Computed values

r²SCAN gives an O atom (bonded to 3 Ga; 3.04 Å from the defect) at an O vacancy (charge +2; the missing O was bonded to 3 Ga; nearest metals Ga at 2.1 Å, Ga at 2.2 Å, Ga at 3.0 Å, Ga at 3.1 Å and Ga at 3.3 Å) in Ga₂O₃ in the amorphous phase (remark: not checked against measurements; a learned potential made the glass; without the cell's charged background, about 0.2 eV higher per unit of positive charge; with the core hole its sign may differ) an initial-state O 1s core-level binding energy shift relative to the O average in the defect-free film of -0.27 eV and an initial-state oxygen 1s core-electron binding energy minus that of the same atom without the defect of 0.34 eV. r²SCAN predicts that an O atom (bonded to 2 In and 2 Zn; 3.22 Å from the defect) at an O vacancy with one H 2.1 Å away (charge -1; as H on metal; the missing O was bonded to 2 In and 2 Zn; the metals nearest to the vacant site are In at 1.4 Å, Zn at 2.2 Å, Zn at 2.6 Å, Zn at 2.7 Å and In at 2.7 Å) in amorphous InGaZnO_x (In/Ga/Zn molar ratio 5/1/6) (remark: not checked against measurements; a learned potential made the glass; the structure isn't a minimum in HSE06; it may ionize in a larger cell; metals trap two of the electrons, and in HSE06 such forms are almost never as stable as charge +1; without the cell's charged background, about 0.2 eV higher per unit of positive charge; with the core hole its sign may differ) has an initial-state O 1s core-level binding energy shift relative to the O average in the defect-free film of 0.23 eV and an initial-state oxygen 1s core-electron binding energy minus that of the same atom without the defect of 0.03 eV. r²SCAN gives an O atom (bonded to 2 Ga and 1 Zn; 3.09 Å from the defect) at interstitial H (charge +1; as a hydroxyl; nearest metals Ga at 2.3 Å, Ga at 2.3 Å, Zn at 2.4 Å, Ga at 2.7 Å and Zn at 3.0 Å) in amorphous GaZnO_x (Ga/Zn = 1/1) (remark: not checked against measurements; a learned potential made the glass; includes a lasting rearrangement of the glass; without the cell's charged background, about 0.2 eV higher per unit of positive charge; with the core hole its sign may differ) an initial-state O 1s core-level binding energy shift relative to the O average in the defect-free film of 0.19 eV and an initial-state oxygen 1s core-electron binding energy minus that of the same atom without the defect of -0.04 eV. r²SCAN gives an O atom (bonded to 2 In and 2 Ga; to 2 In, 2 Ga and 1 Zn without the defect; 3.79 Å from the defect) at an O vacancy with one H 2.1 Å away (charge -1; as H on metal; the missing O was bonded to 2 Ga and 1 Zn; the metals nearest to the vacant site are Ga at 1.6 Å, Zn at 1.9 Å, Ga at 1.9 Å, Ga at 2.7 Å and Zn at 3.4 Å) in amorphous InGaZnO_x (In/Ga/Zn molar ratio 2/1/1) (remark: not checked against measurements; a learned potential made the glass; it may ionize in a larger cell; metals trap two of the electrons, and in HSE06 such forms are almost never as stable as charge +1; without the cell's charged background, about 0.2 eV higher per unit of positive charge; with the core hole its sign may differ) an initial-state O 1s core-level binding energy shift relative to the O average in the defect-free film of 0.25 eV and an initial-state oxygen 1s core-electron binding energy minus that of the same atom without the defect of 0.23 eV. r²SCAN predicts that an O atom (bonded to 4 In; 3.85 Å from the defect) at interstitial H (charge +1; as a hydroxyl; nearest metals Zn at 2.5 Å, In at 2.6 Å, In at 2.6 Å, In at 3.3 Å and Zn at 3.4 Å) in amorphous InGaZnO_x (In/Ga/Zn molar ratio 4/1/1) (remark: not checked against measurements; a learned potential made the glass; without the cell's charged background, about 0.2 eV higher per unit of positive charge; with the core hole its sign may differ) has an initial-state O 1s core-level binding energy shift relative to the O average in the defect-free film of -0.14 eV and an initial-state oxygen 1s core-electron binding energy minus that of the same atom without the defect of -0.02 eV. r²SCAN predicts that an O atom (bonded to 1 In, 1 Ga and 2 Zn; 3.42 Å from the defect) at interstitial H (charge -1; as a hydroxyl; nearest metals Zn at 2.6 Å, Zn at 2.7 Å, In at 2.7 Å, Ga at 3.0 Å and Zn at 3.2 Å) in amorphous In-Ga-Zn oxide (In:Ga:Zn = 2:1:2) (remark: not checked against measurements; a learned potential made the glass; it may ionize in a larger cell; metals trap two of the electrons, and in HSE06 such forms are almost never as stable as charge +1; includes a lasting rearrangement of the glass; without the cell's charged background, about 0.2 eV higher per unit of positive charge; with the core hole its sign may differ) has an initial-state O 1s core-level binding energy shift relative to the O average in the defect-free film of 0.09 eV and an initial-state oxygen 1s core-electron binding energy minus that of the same atom without the defect of 0.02 eV. r²SCAN gives an O atom (of a hydroxyl; neighbours Ga at 1.94 Å (which has 4 O), Ga at 2.04 Å (6 O), In at 2.46 Å (3 O); H at 0.982 Å; 0.98 Å from the defect) at interstitial H (charge -1; as a hydroxyl; nearest metals Ga at 2.5 Å, Ga at 2.6 Å, In at 2.9 Å, In at 3.1 Å and Ga at 3.3 Å) in amorphous InGaO_x (In/Ga = 1/2) (remark: not checked against measurements; a learned potential made the glass; it may ionize in a larger cell; metals trap two of the electrons, and in HSE06 such forms are almost never as stable as charge +1; without the cell's charged background, about 0.2 eV higher per unit of positive charge; with the core hole its sign may differ) an initial-state O 1s core-level binding energy shift relative to the O average in the defect-free film of 1.25 eV and an initial-state oxygen 1s core-electron binding energy minus that of the same atom without the defect of 1.34 eV. r²SCAN predicts that an O atom (neighbours Ga at 1.86 Å (which has 4 O), Ga at 1.87 Å (4 O), In at 2.10 Å (4 O); 2.46 Å from the defect) at interstitial H (charge -1; as H on metal; nearest metals Ga at 1.8 Å, In at 1.9 Å, Ga at 2.8 Å, Ga at 3.0 Å and Zn at 3.2 Å) in amorphous InGaZnO_x (In/Ga/Zn molar ratio 1/4/1) (remark: not checked against measurements; a learned potential made the glass; usually not the lowest form at this charge; without the cell's charged background, about 0.2 eV higher per unit of positive charge; with the core hole its sign may differ) has an initial-state O 1s core-level binding energy shift relative to the O average in the defect-free film of -0.53 eV and an initial-state oxygen 1s core-electron binding energy minus that of the same atom without the defect of -0.62 eV. r²SCAN predicts that an O atom (bonded to 4 In; to 3 In without the defect; 2.60 Å from the defect) at an O vacancy holding two H (charge 0; as two H on metals; the missing O was bonded to 4 In; nearest metals In at 1.9 Å, In at 2.1 Å, In at 2.4 Å, In at 2.6 Å and In at 3.4 Å) in amorphous In-Zn oxide (In:Zn = 2:1) (remark: not checked against measurements; a learned potential made the glass; with the core hole its sign may differ) has an initial-state O 1s core-level binding energy shift relative to the O average in the defect-free film of 0.10 eV and an initial-state oxygen 1s core-electron binding energy minus that of the same atom without the defect of -0.33 eV. r²SCAN predicts that an O atom (bonded to 1 In, 1 Ga and 2 Zn; 3.26 Å from the defect) at an O vacancy (charge 0; the missing O was bonded to 4 Zn; nearest metals Zn at 1.6 Å, Zn at 1.7 Å, Zn at 1.8 Å, Zn at 1.8 Å and Ga at 3.5 Å) in amorphous InGaZnO_x (In/Ga/Zn molar ratio 1/1/4) (remark: not checked against measurements; a learned potential made the glass; with the core hole its sign may differ) has an initial-state O 1s core-level binding energy shift relative to the O average in the defect-free film of 0.23 eV and an initial-state oxygen 1s core-electron binding energy minus that of the same atom without the defect of -0.05 eV. r²SCAN gives an O atom (bonded to 1 Ga and 2 Zn; 2.94 Å from the defect) at an O vacancy (charge +2; the missing O was bonded to 1 In, 1 Ga and 2 Zn; nearest metals Ga at 2.0 Å, Zn at 2.1 Å, Zn at 2.5 Å, In at 2.7 Å and Ga at 3.5 Å) in amorphous In-Ga-Zn oxide (In:Ga:Zn = 1:3:2) (remark: not checked against measurements; a learned potential made the glass; includes a lasting rearrangement of the glass; without the cell's charged background, about 0.2 eV higher per unit of positive charge; with the core hole its sign may differ) an initial-state O 1s core-level binding energy shift relative to the O average in the defect-free film of -0.62 eV and an initial-state oxygen 1s core-electron binding energy minus that of the same atom without the defect of 0.09 eV. r²SCAN predicts that an O atom (bonded to 1 In, 1 Ga and 2 Zn; 3.76 Å from the defect) at interstitial H (charge -1; as a hydroxyl; nearest metals In at 2.5 Å, In at 2.6 Å, Zn at 2.6 Å, Zn at 2.7 Å and Zn at 2.7 Å) in amorphous InGaZnO_x (In/Ga/Zn molar ratio 3/1/2) (remark: not checked against measurements; a learned potential made the glass; metals trap two of the electrons, and in HSE06 such forms are almost never as stable as charge +1; includes a lasting rearrangement of the glass; without the cell's charged background, about 0.2 eV higher per unit of positive charge; with the core hole its sign may differ) has an initial-state O 1s core-level binding energy shift relative to the O average in the defect-free film of 0.37 eV and an initial-state oxygen 1s core-electron binding energy minus that of the same atom without the defect of 0.27 eV. r²SCAN predicts that an O atom (bonded to 3 In; 3.39 Å from the defect) at interstitial H (charge -1; as a hydroxyl; nearest metals Ga at 2.3 Å, Ga at 2.6 Å, In at 2.6 Å, Ga at 2.7 Å and In at 2.7 Å) in amorphous InGaO_x (In/Ga = 1/1) (remark: not checked against measurements; a learned potential made the glass; metals trap two of the electrons, and in HSE06 such forms are almost never as stable as charge +1; includes a lasting rearrangement of the glass; without the cell's charged background, about 0.2 eV higher per unit of positive charge; with the core hole its sign may differ) has an initial-state O 1s core-level binding energy shift relative to the O average in the defect-free film of -0.77 eV and an initial-state oxygen 1s core-electron binding energy minus that of the same atom without the defect of -0.49 eV. r²SCAN gives an O atom (neighbours Ga at 1.94 Å (which has 4 O), Zn at 2.06 Å (4 O), In at 2.20 Å (5 O), In at 2.40 Å (5 O); 2.63 Å from the defect) at an O vacancy (charge +2; the missing O was bonded to 3 In; nearest metals In at 2.2 Å, In at 2.5 Å, In at 3.1 Å, Ga at 3.5 Å and In at 3.5 Å) in amorphous InGaZnO_x (In/Ga/Zn molar ratio 3/1/1) (remark: not checked against measurements; a learned potential made the glass; without the cell's charged background, about 0.2 eV higher per unit of positive charge; with the core hole its sign may differ) an initial-state O 1s core-level binding energy shift relative to the O average in the defect-free film of 0.86 eV and an initial-state oxygen 1s core-electron binding energy minus that of the same atom without the defect of 0.66 eV. r²SCAN predicts that an O atom (bonded to 3 In and 1 Zn; 2.97 Å from the defect) at an O vacancy holding one H (charge -1; as H on metal; the missing O was bonded to 3 In; nearest metals In at 1.8 Å, In at 2.3 Å, In at 2.5 Å, Zn at 2.9 Å and Ga at 3.0 Å) in amorphous InGaZnO_x (In/Ga/Zn molar ratio 2/3/1) (remark: not checked against measurements; a learned potential made the glass; metals trap two of the electrons, and in HSE06 such forms are almost never as stable as charge +1; without the cell's charged background, about 0.2 eV higher per unit of positive charge; with the core hole its sign may differ) has an initial-state O 1s core-level binding energy shift relative to the O average in the defect-free film of 0.18 eV and an initial-state oxygen 1s core-electron binding energy minus that of the same atom without the defect of 0.12 eV. r²SCAN predicts that an O atom (bonded to 1 In and 3 Zn; 1.93 Å from the defect) at interstitial H (charge -1; as a hydroxyl; nearest metals Zn at 2.2 Å, Zn at 2.3 Å, Zn at 2.4 Å, Zn at 2.4 Å and Zn at 2.5 Å) in amorphous InZnO_x (In/Zn = 1/5) (remark: not checked against measurements; a learned potential made the glass; metals trap two of the electrons, and in HSE06 such forms are almost never as stable as charge +1; includes a lasting rearrangement of the glass; without the cell's charged background, about 0.2 eV higher per unit of positive charge; with the core hole its sign may differ) has an initial-state O 1s core-level binding energy shift relative to the O average in the defect-free film of 0.26 eV and an initial-state oxygen 1s core-electron binding energy minus that of the same atom without the defect of -0.49 eV. r²SCAN gives an O atom (bonded to 3 Ga; 3.98 Å from the defect) at interstitial H (charge +1; as a hydroxyl; nearest metals Ga at 2.4 Å, Ga at 2.5 Å, In at 2.5 Å, Ga at 2.7 Å and Ga at 3.3 Å) in amorphous InGaO_x (In/Ga = 1/5) (remark: not checked against measurements; a learned potential made the glass; without the cell's charged background, about 0.2 eV higher per unit of positive charge; with the core hole its sign may differ) an initial-state O 1s core-level binding energy shift relative to the O average in the defect-free film of 0.24 eV and an initial-state oxygen 1s core-electron binding energy minus that of the same atom without the defect of 0.16 eV. r²SCAN gives an O atom (bonded to 3 In and 1 Zn; to 2 In and 2 Zn without the defect; 3.26 Å from the defect) at an O vacancy holding two H (charge +2; as one H on metal and a hydroxyl; the missing O was bonded to 3 In and 1 Zn; nearest metals Zn at 1.7 Å, In at 2.0 Å, In at 2.6 Å, In at 3.0 Å and In at 3.6 Å) in amorphous InZnO_x (In/Zn = 1/3) (remark: not checked against measurements; a learned potential made the glass; without the cell's charged background, about 0.2 eV higher per unit of positive charge; with the core hole its sign may differ) an initial-state O 1s core-level binding energy shift relative to the O average in the defect-free film of -0.17 eV and an initial-state oxygen 1s core-electron binding energy minus that of the same atom without the defect of -0.13 eV. r²SCAN predicts that an O atom (bonded to 2 In, 1 Ga and 1 Zn; to 3 In and 1 Zn without the defect; 3.40 Å from the defect) at an O vacancy holding two H (charge +2; as one H on metal and a hydroxyl; the missing O was bonded to 3 In and 1 Ga; nearest metals In at 2.1 Å, In at 2.2 Å, Ga at 2.4 Å, In at 2.4 Å and Ga at 3.7 Å) in amorphous InGaZnO_x (In/Ga/Zn molar ratio 3/2/1) (remark: not checked against measurements; a learned potential made the glass; without the cell's charged background, about 0.2 eV higher per unit of positive charge; with the core hole its sign may differ) has an initial-state O 1s core-level binding energy shift relative to the O average in the defect-free film of 0.17 eV and an initial-state oxygen 1s core-electron binding energy minus that of the same atom without the defect of 0.36 eV. r²SCAN gives an O atom (bonded to 3 Ga; 3.41 Å from the defect) at an O vacancy (charge 0; the missing O was bonded to 2 Ga and 2 Zn; nearest metals Ga at 1.6 Å, Ga at 1.8 Å, Zn at 2.5 Å, Zn at 2.6 Å and Zn at 2.8 Å) in amorphous GaZnO_x (Ga/Zn = 2/1) (remark: not checked against measurements; a learned potential made the glass; with the core hole its sign may differ) an initial-state O 1s core-level binding energy shift relative to the O average in the defect-free film of 0.65 eV and an initial-state oxygen 1s core-electron binding energy minus that of the same atom without the defect of 0.08 eV. r²SCAN predicts that an O atom (bonded to 2 Ga and 1 Zn; 2.92 Å from the defect) at an O vacancy holding one H (charge +1; as H on metal; the missing O was bonded to 3 Ga; nearest metals Ga at 1.7 Å, Ga at 2.7 Å, Ga at 2.8 Å, Ga at 3.1 Å and Ga at 3.4 Å) in amorphous GaZnO_x (Ga/Zn = 5/1) (remark: not checked against measurements; a learned potential made the glass; without the cell's charged background, about 0.2 eV higher per unit of positive charge; with the core hole its sign may differ) has an initial-state O 1s core-level binding energy shift relative to the O average in the defect-free film of -0.01 eV and an initial-state oxygen 1s core-electron binding energy minus that of the same atom without the defect of -0.25 eV. r²SCAN gives an O atom (neighbours In at 2.08 Å (which has 5 O), In at 2.12 Å (5 O), In at 2.12 Å (5 O); 2.68 Å from the defect) at an O vacancy (charge +2; the missing O was bonded to 3 In; nearest metals In at 2.4 Å, In at 2.6 Å, In at 2.8 Å, In at 2.8 Å and Ga at 2.9 Å) in amorphous In-Ga oxide (In:Ga = 3:1) (remark: not checked against measurements; a learned potential made the glass; without the cell's charged background, about 0.2 eV higher per unit of positive charge; with the core hole its sign may differ) an initial-state O 1s core-level binding energy shift relative to the O average in the defect-free film of 0.18 eV and an initial-state oxygen 1s core-electron binding energy minus that of the same atom without the defect of 0.47 eV. r²SCAN gives an O atom (bonded to 2 In and 2 Zn; 3.46 Å from the defect) at interstitial H (charge +1; as a hydroxyl; nearest metals Zn at 2.3 Å, Zn at 2.4 Å, Zn at 2.6 Å, Zn at 2.6 Å and Zn at 2.6 Å) in amorphous InZnO_x (In/Zn = 1/2) (remark: not checked against measurements; a learned potential made the glass; without the cell's charged background, about 0.2 eV higher per unit of positive charge; with the core hole its sign may differ) an initial-state O 1s core-level binding energy shift relative to the O average in the defect-free film of 0.05 eV and an initial-state oxygen 1s core-electron binding energy minus that of the same atom without the defect of 0.01 eV. r²SCAN predicts that an O atom (bonded to 4 In; 2.62 Å from the defect) at an O vacancy holding one H (charge +1; as H on metal; the missing O was bonded to 4 In; nearest metals In at 2.2 Å, In at 2.2 Å, In at 2.4 Å, In at 2.6 Å and In at 3.6 Å) in amorphous InGaO_x (In/Ga = 2/1) (remark: not checked against measurements; a learned potential made the glass; without the cell's charged background, about 0.2 eV higher per unit of positive charge; with the core hole its sign may differ) has an initial-state O 1s core-level binding energy shift relative to the O average in the defect-free film of 0.05 eV and an initial-state oxygen 1s core-electron binding energy minus that of the same atom without the defect of 0.28 eV. r²SCAN predicts that an O atom (bonded to 1 In, 1 Ga and 1 Zn; 2.83 Å from the defect) at interstitial H (charge -1; as H on metal; nearest metals In at 1.8 Å, Ga at 1.9 Å, Zn at 2.5 Å, Zn at 3.2 Å and In at 3.3 Å) in amorphous InGaZnO_x (In/Ga/Zn molar ratio 2/1/3) (remark: not checked against measurements; a learned potential made the glass; usually not the lowest form at this charge; includes a lasting rearrangement of the glass; without the cell's charged background, about 0.2 eV higher per unit of positive charge; with the core hole its sign may differ) has an initial-state O 1s core-level binding energy shift relative to the O average in the defect-free film of -0.28 eV and an initial-state oxygen 1s core-electron binding energy minus that of the same atom without the defect of 0.06 eV. r²SCAN gives an O atom (bonded to 2 In and 2 Zn; to 1 In and 2 Zn without the defect; 3.86 Å from the defect) at an O vacancy holding two H (charge +2; as one H on metal and a hydroxyl; the missing O was bonded to 3 In; nearest metals In at 1.9 Å, In at 2.3 Å, In at 2.7 Å, Zn at 3.3 Å and Zn at 3.4 Å) in amorphous In-Zn oxide (In:Zn = 1:1) (remark: not checked against measurements; a learned potential made the glass; includes a lasting rearrangement of the glass; without the cell's charged background, about 0.2 eV higher per unit of positive charge; with the core hole its sign may differ) an initial-state O 1s core-level binding energy shift relative to the O average in the defect-free film of 0.19 eV and an initial-state oxygen 1s core-electron binding energy minus that of the same atom without the defect of 0.99 eV. r²SCAN predicts that an O atom (bonded to 1 Ga and 3 Zn; 3.58 Å from the defect) at interstitial H (charge -1; as a hydroxyl; nearest metals Zn at 2.3 Å, Zn at 2.4 Å, Zn at 2.5 Å, Ga at 2.5 Å and Zn at 2.7 Å) in amorphous GaZnO_x (Ga/Zn = 1/5) (remark: not checked against measurements; a learned potential made the glass; metals trap two of the electrons, and in HSE06 such forms are almost never as stable as charge +1; includes a lasting rearrangement of the glass; without the cell's charged background, about 0.2 eV higher per unit of positive charge; with the core hole its sign may differ) has an initial-state O 1s core-level binding energy shift relative to the O average in the defect-free film of 0.13 eV and an initial-state oxygen 1s core-electron binding energy minus that of the same atom without the defect of -0.17 eV. r²SCAN gives an O atom (bonded to 1 Ga and 3 Zn; 3.41 Å from the defect) at interstitial H (charge -1; as a hydroxyl; nearest metals Zn at 2.5 Å, Ga at 2.5 Å, Zn at 2.6 Å, Ga at 2.7 Å and Zn at 2.8 Å) in amorphous InGaZnO_x (In/Ga/Zn molar ratio 1/1/2) (remark: not checked against measurements; a learned potential made the glass; metals trap two of the electrons, and in HSE06 such forms are almost never as stable as charge +1; includes a lasting rearrangement of the glass; without the cell's charged background, about 0.2 eV higher per unit of positive charge; with the core hole its sign may differ) an initial-state O 1s core-level binding energy shift relative to the O average in the defect-free film of -0.30 eV and an initial-state oxygen 1s core-electron binding energy minus that of the same atom without the defect of -0.45 eV. r²SCAN predicts that an O atom (bonded to 1 In and 2 Ga; 3.02 Å from the defect) at interstitial H (charge -1; as H on metal; nearest metals Ga at 1.6 Å, In at 2.1 Å, Zn at 2.9 Å, Zn at 3.4 Å and Zn at 3.4 Å) in amorphous InGaZnO_x (In/Ga/Zn molar ratio 1/2/1) (remark: not checked against measurements; a learned potential made the glass; usually not the lowest form at this charge; includes a lasting rearrangement of the glass; without the cell's charged background, about 0.2 eV higher per unit of positive charge; with the core hole its sign may differ) has an initial-state O 1s core-level binding energy shift relative to the O average in the defect-free film of 0.11 eV and an initial-state oxygen 1s core-electron binding energy minus that of the same atom without the defect of 0.13 eV.